Simulation summary

Task: estimate the DD-PBE0 on HSE06 geometries result for the N(O)–Mg(Al) complex in α-aluminum oxide (charge +1, spin 1/2, about C1 symmetry, nucleus: O with 1 N at 1.42 Å, 1 Mg at 1.95 Å and 2 Al at 1.97 to 2.15 Å, 1.42 Å from the atom with the most spin).
Answer: a_iso(¹⁷O) -11.1 MHz, ¹⁷O anisotropic HFCC A_aniso (A∥ = A_iso + 2A_aniso) -18.5 MHz, oxygen-17 quadrupole coupling constant (QCC) -13.7 MHz and spin density integrated over the atom's Voronoi cell 0.086 electrons

Q: What does r2SCAN on HSE06 geometries give for the Ta(Hf)–C(O) complex in monoclinic hafnia (charge 0, spin 1/2, on the O site with 4 Hf at a mean 2.20 Å, about C1 symmetry, nucleus: O with 3 Hf at 2.14 to 2.24 Å and 1 Ta at 2.22 Å, 2.53 Å from the atom with the most spin) (remark: this charge is never the stable one; in a test radical the isotropic part was over 25% off the all-electron value)?
A: The a_iso(¹⁷O) is -29.7 MHz and the ¹⁷O anisotropic HFCC A_aniso (A∥ = A_iso + 2A_aniso) is -10.2 MHz.